DFT results

[r²SCAN] SmNiGa2 (Cmmm): elastic modulus c44 = 54.7 GPa, elastic modulus c55 = 41.1 GPa, elastic modulus c66 = 66.6 GPa